Formula & Symmetry & Case & Functional & Remark & Magnetization M [μB/atom] \\
\hline
Fe12ZnInGe2 & I4/mmm & - & r2SCAN & - & 1.87 \\
Cr2CuAgSbS6 & C2 & - & PBEsol+SOC & - & 0.45 \\
SrCuMnTe3 & P2_1/m & (010) surface plane, thickness t = 8.3 Å & r2SCAN+rVV10 & - & 0.67 \\
Ti3Ru & Fm-3m & (110) surface plane, thickness t = 4.4 Å & HSE06 & - & 0.93 \\
Cs2MnSnTe4 & Fddd & (001) surface plane, thickness t = 12.7 Å & HSE06 & - & 0.62 \\
Ca5Ir3S6O6 & P-62m & - & vdW-DF-cx & - & 0.15 \\
Sc2V2AsP3O16 & Cm & - & r2SCAN & - & 0.17 \\
Rb2CoO3 & Cmce & (001) surface plane, thickness t = 13.0 Å & HSE06 & not the ground state & 0.67 \\
ZrCoPt2 & - & (100) surface slab, ~8 Å slab cut parallel to {110} of the tetragonal parent structure, with Ir occupying the outermost Co sites & LDA & - & 0.12 \\
ZrCrGe & P-62m & - & r2SCAN & - & 0.61 \\
LaFe2Si & R-3m & (11-20) surface plane, thickness t = 4.0 Å & PBEsol & - & 0.86 \\
Cs4IrO4 & C2/m & (010) surface plane, thickness t = 6.7 Å & PBEsol & - & 0.33 \\